| crystal | space group | case | theory | remark | volume [Å³ per atom] |
|---|---|---|---|---|---|
| MgPb | Pmma | +3% isotropic strain within the (001) plane | EAM (force field) | doubtful: it relaxed to a cell whose proportions differ from the given one's by over 8% | 26 |
| WRuIrCo | Pmmm | +1.5% [100] uniaxial strain | optB88-vdW | - | 14 |
| PtNi3SiGe3 | Pm | +0.8% isotropic strain within the (001) plane | PBE | - | 14 |
| Au2In | P63/mmc | at 2.5 GPa | optB88-vdW | - | 19 |